According to r2SCAN+rVV10 with HSE06 band edges, the MgCl<sub>2</sub>(0001) (P-3m1)/GaSb(110) (F-43m) heterointerface has a valence-band edge of the film above that of the substrate of -4.42 eV and a conduction-band edge of the film above that of the substrate of 1.97 eV. At the r2SCAN+rVV10 with HSE06 band edges level, P42/mnm SnO2(101) on I-42d CuBS2(103) shows a valence-band edge of the film above that of the substrate of -2.44 eV and a conduction-band edge of the film above that of the substrate of -2.32 eV. At the r2SCAN+rVV10 with HSE06 band edges level, the AlN(11-20) (P6<sub>3</sub>mc)/GaP(110) (F-43m) heterointerface shows a valence-band edge of the film above that of the substrate of -2.22 eV and a conduction-band edge of the film above that of the substrate of 1.21 eV. At the r2SCAN+rVV10 with HSE06 band edges level, the GaF<sub>3</sub>(01-12) (R-3c)/4H SiC(11-20) heterointerface shows a valence-band edge of the film above that of the substrate of -3.57 eV and a conduction-band edge of the film above that of the substrate of 1.05 eV. At the r2SCAN+rVV10 with HSE06 band edges level, the PbS(100) (Fm-3m)/SrZrO<sub>3</sub>(100) (Pm-3m) heterointerface shows a valence-band edge of the film above that of the substrate of 1.99 eV and a conduction-band edge of the film above that of the substrate of -2.41 eV. At the r2SCAN+rVV10 with HSE06 band edges level, the BN(0001) (P6<sub>3</sub>/mmc)/MgBr<sub>2</sub>(0001) (P-3m1) heterointerface shows a valence-band edge of the film above that of the substrate of 1.17 eV and a conduction-band edge of the film above that of the substrate of 1.23 eV. At the r2SCAN+rVV10 with HSE06 band edges level, the BaO(100) (Fm-3m)/Bi<sub>2</sub>SiO<sub>5</sub>(100) (Cmc2<sub>1</sub>) heterointerface shows a valence-band edge of the film above that of the substrate of 0.829 eV and a conduction-band edge of the film above that of the substrate of 0.318 eV. According to r2SCAN+rVV10 with HSE06 band edges, the SnS<sub>2</sub>(0001) (P-3m1)/6H SiC(0001)B heterointerface has a valence-band edge of the film above that of the substrate of -0.278 eV and a conduction-band edge of the film above that of the substrate of -0.910 eV. At the r2SCAN+rVV10 with HSE06 band edges level, the GaF<sub>3</sub>(01-12) (R-3c)/Ga<sub>2</sub>O<sub>3</sub>(01-12) (R-3c) heterointerface shows a valence-band edge of the film above that of the substrate of -2.10 eV and a conduction-band edge of the film above that of the substrate of 1.03 eV. At the r2SCAN+rVV10 with HSE06 band edges level, P63/mmc BN(0001) on P41212 TeO2(101) shows a valence-band edge of the film above that of the substrate of 0.321 eV and a conduction-band edge of the film above that of the substrate of 1.71 eV. According to r2SCAN+rVV10 with HSE06 band edges, Fd-3m MgAl2O4(110) on F-43m GaP(110) has a valence-band edge of the film above that of the substrate of -3.47 eV and a conduction-band edge of the film above that of the substrate of 1.59 eV. According to r2SCAN+rVV10 with HSE06 band edges, the SrF<sub>2</sub>(111) (Fm-3m)/PbBi<sub>2</sub>S<sub>4</sub>(100) (Pnma) heterointerface has a valence-band edge of the film above that of the substrate of -4.12 eV and a conduction-band edge of the film above that of the substrate of 3.67 eV. At the r2SCAN+rVV10 with HSE06 band edges level, the Si(111) (Fd-3m)/OsSi(100) (P2<sub>1</sub>3) heterointerface, lattice match 2 shows a valence-band edge of the film above that of the substrate of -0.556 eV and a conduction-band edge of the film above that of the substrate of -0.234 eV. According to r2SCAN+rVV10 with HSE06 band edges, the CdO(100) (Fm-3m)/GeO<sub>2</sub>(10-11) (P3<sub>1</sub>21) heterointerface has a valence-band edge of the film above that of the substrate of 2.18 eV and a conduction-band edge of the film above that of the substrate of -2.38 eV. According to r2SCAN+rVV10 with HSE06 band edges, the InTaO<sub>4</sub>(110) (P2/c)/CdS(110) (F-43m) heterointerface has a valence-band edge of the film above that of the substrate of -1.77 eV and a conduction-band edge of the film above that of the substrate of 1.48 eV. According to r2SCAN+rVV10 with HSE06 band edges, the In<sub>2</sub>O<sub>3</sub>(110) (Ia-3)/CuBS<sub>2</sub>(101) (I-42d) heterointerface has a valence-band edge of the film above that of the substrate of -1.79 eV and a conduction-band edge of the film above that of the substrate of -1.92 eV. At the r2SCAN+rVV10 with HSE06 band edges level, R-3m YOF(0001) on Fm-3m LiF(100) shows a valence-band edge of the film above that of the substrate of 2.58 eV and a conduction-band edge of the film above that of the substrate of -2.61 eV. At the r2SCAN+rVV10 with HSE06 band edges level, the LaOCl(001) (P4/nmm)/MgO(100) (Fm-3m) heterointerface shows a valence-band edge of the film above that of the substrate of -1.93 eV and a conduction-band edge of the film above that of the substrate of -3.02 eV. According to r2SCAN+rVV10 with HSE06 band edges, the SrS(100) (Fm-3m)/SrH<sub>2</sub>(011) (Pnma) heterointerface has a valence-band edge of the film above that of the substrate of 0.451 eV and a conduction-band edge of the film above that of the substrate of -0.343 eV. According to r2SCAN+rVV10 with HSE06 band edges, the KMgF<sub>3</sub>(100) (Pm-3m)/CoAsS(010) (Pca2<sub>1</sub>) heterointerface has a valence-band edge of the film above that of the substrate of -2.75 eV and a conduction-band edge of the film above that of the substrate of 5.27 eV. At the r2SCAN+rVV10 with HSE06 band edges level, the LiBr(110) (Fm-3m)/AlN(11-20) (P6<sub>3</sub>mc) heterointerface shows a valence-band edge of the film above that of the substrate of -0.692 eV and a conduction-band edge of the film above that of the substrate of -0.203 eV. At the r2SCAN+rVV10 with HSE06 band edges level, the BeTe(110) (F-43m)/CaMg<sub>2</sub>As<sub>2</sub>(10-11) (P-3m1) heterointerface shows a valence-band edge of the film above that of the substrate of -1.13 eV and a conduction-band edge of the film above that of the substrate of -0.593 eV. According to r2SCAN+rVV10 with HSE06 band edges, R-3m RbYS2(10-14) on Amm2 BaTiO3(010) has a valence-band edge of the film above that of the substrate of 2.06 eV and a conduction-band edge of the film above that of the substrate of 1.77 eV. According to r2SCAN+rVV10 with HSE06 band edges, the LiBr(100) (Fm-3m)/MgSc<sub>2</sub>S<sub>4</sub>(100) (Fd-3m) heterointerface has a valence-band edge of the film above that of the substrate of -0.131 eV and a conduction-band edge of the film above that of the substrate of 3.39 eV. According to r2SCAN+rVV10 with HSE06 band edges, the Ba<sub>2</sub>ZnBi<sub>2</sub>(010) (Ibam)/SrO<sub>2</sub>(001) (I4/mmm) heterointerface has a valence-band edge of the film above that of the substrate of 2.58 eV and a conduction-band edge of the film above that of the substrate of -2.09 eV. At the r2SCAN+rVV10 with HSE06 band edges level, the InGaAs<sub>2</sub>(100) (P-4m2) [zincblende (110)]/InP(110) (F-43m) heterointerface shows a valence-band edge of the film above that of the substrate of 0.520 eV and a conduction-band edge of the film above that of the substrate of -0.303 eV. According to r2SCAN+rVV10 with HSE06 band edges, the GaP(110) (F-43m)/MoO<sub>3</sub>(100) (Pnma) heterointerface has a valence-band edge of the film above that of the substrate of 2.26 eV and a conduction-band edge of the film above that of the substrate of 1.27 eV. At the r2SCAN+rVV10 with HSE06 band edges level, P42/mnm GeO2(110) on P-3m1 ZrS2(0001) shows a valence-band edge of the film above that of the substrate of -2.58 eV and a conduction-band edge of the film above that of the substrate of -0.503 eV. At the r2SCAN+rVV10 with HSE06 band edges level, Fm-3m KI(100) on R-3c GaBO3(10-14) shows a valence-band edge of the film above that of the substrate of 3.13 eV and a conduction-band edge of the film above that of the substrate of 1.54 eV. At the r2SCAN+rVV10 with HSE06 band edges level, the NaF(100) (Fm-3m)/Na<sub>2</sub>HgO<sub>2</sub>(110) (I4/mmm) heterointerface shows a valence-band edge of the film above that of the substrate of -3.11 eV and a conduction-band edge of the film above that of the substrate of 2.94 eV. At the r2SCAN+rVV10 with HSE06 band edges level, the GaP(100) (F-43m)/CaZnF<sub>4</sub>(001) (I4<sub>1</sub>/a) heterointerface shows a valence-band edge of the film above that of the substrate of 6.50 eV and a conduction-band edge of the film above that of the substrate of 0.885 eV. At the r2SCAN+rVV10 with HSE06 band edges level, the CaF<sub>2</sub>(111) (Fm-3m)/LaCuOS(001) (P4/nmm) heterointerface shows a valence-band edge of the film above that of the substrate of -5.18 eV and a conduction-band edge of the film above that of the substrate of 1.46 eV.